Computed values

Formula & Space group & Functional & Remark & ΔE$_{mix}$ vs. I4mm BaPtGaSn$_2$ and I4mm SrPtGaSn$_2$ [meV atom⁻¹] \\
\hline
ordered Ba$_{0.5}$Sr$_{0.5}$PtGaSn$_2$ & Amm2 & rSCAN & doubtful: it includes the strain energy of another functional's geometry & 1.454 \\